With r²SCAN, we obtain for MgNOSc (P4/mmm, No. 123) (under 7.5 GPa) a volume strain ε_V of -3.610 %.

With r²SCAN, we obtain for CdPb₄STe₄ (R-3m, No. 166) (under 8 GPa) a volume strain ε_V of -12.03 %.

Calculations on AsIn₃NP (P3m1, No. 156) (under 2 GPa) with r²SCAN yield a volume strain ε_V of -2.529 %.

Calculations on Ba₂BiO₆Os (R-3, No. 148) (under 1.5 GPa) with HSE06 (remark: not the ground state) yield a volume strain ε_V of -1.040 %.

With HSE06, we obtain for Al7As5Sb2 (R3m) (at 1.5 GPa) a volume strain ε_V of -2.077 %.

With r²SCAN, we obtain for BeAg2TiSe4 (I-4) (at 1 GPa) a volume strain ε_V of -1.569 %.

With r²SCAN, we obtain for C40 CrSi₂ (under 15 GPa) a volume strain ε_V of -5.808 %.

Calculations on COS (R3m, No. 160) (under 1.5 GPa) with HSE06+D3 yield a volume strain ε_V of -16.39 %.

Calculations on S₂Sr (I4/mcm, No. 140) (under 3 GPa) with r²SCAN yield a volume strain ε_V of -4.954 %.

Calculations on CaGa2SiN4 (I-42m) (at 12 GPa) with r²SCAN yield a volume strain ε_V of -7.631 %.

With r²SCAN, we obtain for TaWMo2N4 (P-3m1) (at 6 GPa) a volume strain ε_V of -1.544 %.

With r²SCAN, we obtain for AsGa₂N (R3m, No. 160) (under 3 GPa) a volume strain ε_V of -2.775 %.

Calculations on In₂NP (P3m1, No. 156) (under 1.5 GPa) with r²SCAN yield a volume strain ε_V of -1.620 %.

Calculations on Cu₂HgPbS₄ (I-42m, No. 121) (under 4 GPa) with r²SCAN yield a volume strain ε_V of -5.272 %.

With r2SCAN+D3(BJ), we obtain for F (R-3m, No. 166) (under 3 GPa) (remark: doubtful) a volume strain ε_V of -18.50 %.

Calculations on Al₂LaPt₂Sc (P-3m1, No. 164) (under 8 GPa) with r²SCAN yield a volume strain ε_V of -6.891 %.